Computed values

According to r²SCAN, Al₃Hf₂Si₂ (C2/m, monoclinic) has a C46 of -11.6 GPa.
According to r²SCAN, Pd₆Sb₂Se (P-62m, hexagonal) has an electric field gradient (EFG) V_zz at antimony nuclei of 16.1 ×10²¹ V/m², an antimony electric field gradient (EFG) asymmetry parameter of 0.00, a Sb quadrupolar coupling constant C_Q (absolute value) of 212 MHz, a highest ν_NQR(Sb) of 63.5 MHz, an electric field gradient (EFG) V_zz at selenium nuclei of -5.94 ×10²¹ V/m² and a selenium electric field gradient (EFG) asymmetry parameter of 0.00.
At the r2SCAN shifted to the HSE06 gap level, AlCdRhS₄ (P4₁22, tetragonal) shows an optical absorption edge at 1 μm⁻¹ (direct transitions only) of 2.98 eV, a calculated energy difference ΔE (absorption onset minus band gap) of 0.34 eV, an optical absorption edge at 10 μm⁻¹ (direct transitions only) of 3.15 eV, a direct optical absorption coefficient α at λ = 589 nm of 0.00 per μm and an ideal solar cell efficiency for a 0.5 μm thick absorber with direct absorption only of 4.2 %.
At the r²SCAN level, N₆YZr₄ (Cmcm, orthorhombic) shows a worst-axis ρ_0λ of 102 ×10⁻¹⁶ Ω m².
According to r2SCAN+U, Ti15NbO32 (P-4m2) has an electric field gradient (EFG) V_zz at niobium nuclei of 3.41 ×10²¹ V/m², a niobium electric field gradient (EFG) asymmetry parameter of 0.00, a Nb quadrupolar coupling constant C_Q (absolute value) of 26.4 MHz and a highest ν_NQR(Nb) of 4.39 MHz.
At the r²SCAN level, CoFeSc₆ (I4/mmm, tetragonal) shows a per-atom electron population of the occupied Sc(3d) states of 1.9, an occupied Sc 3d band center relative to the Fermi level of -1.16 eV, a per-atom electron population of the occupied Fe(3d) states of 7.0, an occupied Fe 3d band center relative to the Fermi level of -1.32 eV, a per-atom electron population of the occupied Co(3d) states of 7.9 and an occupied Co 3d band center relative to the Fermi level of -1.95 eV.
According to r2SCAN+rVV10, Te₂Tm (P4/nmm, tetragonal) has a smallest tellurium–tellurium separation d_min of 3.11 angstrom and a shortest Tm–Te distance of 3.11 angstrom.
According to r2SCAN+rVV10, CrPSe₄ (P-1, triclinic) has a C11 of 111 GPa, a C12 of 11.3 GPa, a C13 of 7.4 GPa, a C22 of 25.4 GPa, a C23 of 8.5 GPa and a C33 of 25.6 GPa.